- PtFe₂Pd (P4/mmm, tetragonal): PET-OMat-S (machine-learned potential) (remark: doubtful: the cell and its end members may not have kept one structure) E_mix (ref. PtPd₃ and PtFe₃, both Pm3̄m) -89.69 meV atom⁻¹